Calculated properties

BaGe2 (space group P-3m1) by HSE12s -> lowest optical phonon at the zone centre (negative if imaginary) 101.4 cm⁻¹
Al2C (space group P63/mmc) by PBEsol+D3 -> volume 13.0 Å³ per atom
BaSrCaRuO6 (space group I-4) by HSE06 -> volume 14.0 Å³ per atom
SrCaO4 (space group P2/c) by r2SCAN+D4 -> volume 13.7 Å³ per atom
Mg2ZrO4 (space group C2/m) by LDA -> volume 12.7 Å³ per atom
Sc2Ni2Ge (space group Immm), +3% biaxial strain in the (010) plane, other dimensions held by PBEsol -> lowest optical phonon at the zone centre (negative if imaginary) 107.9 cm⁻¹
PbGeSi2O8 (space group Immm) by HSE06+BSE -> refractive index at 589 nm with excitons 2.045
LuAgO (space group P4/nmm) by HSE06 -> volume 17.8 Å³ per atom
BaBeSbH (space group P3m1) by PET-OMAD-S (machine-learned potential) -> bulk modulus 47 GPa
Cd2AsI (space group I-42d), pressure: 1 GPa by HSE06 (remark: without LO-TO splitting) -> highest zone-center phonon 252 cm⁻¹
Na3Ag2AuF6 (space group C2/m), +0.8% biaxial strain in the (001) plane by SevenNet-0 (machine-learned potential) -> volume 16.6 Å³ per atom
Zr2GeAsTe2 (space group P-4m2) by rVV10 -> volume 23.0 Å³ per atom
Hg4STe3 (space group R3m) by BLYP (remark: doubtful: it includes the strain energy of another functional's geometry) -> formation energy 0.04 eV per atom
YAgSe2 (space group C2) by PBEsol -> hole mass (harmonic mean over directions) 0.477 m_e, shear modulus (Hill average) 20.62 GPa, Young's modulus (Hill average) 55.55 GPa, Poisson's ratio (Hill average) 0.347, longitudinal speed of sound in a polycrystal 3.769 km/s
Al3GaGeSb2Te (space group Cm) by r²SCAN -> hole mass (harmonic mean over directions) 0.200 m_e, highest zone-centre vibration of the computed cell 357.3 cm⁻¹, energy of mixing from Ga4GeSb2Te and Al4GeSb2Te in the I-42m structure 1.450 meV/atom
GeBi2Te4 (space group R-3m), pressure: 1.5 GPa by rVV10 -> lowest optical phonon at the zone centre (negative if imaginary) 32.55 cm⁻¹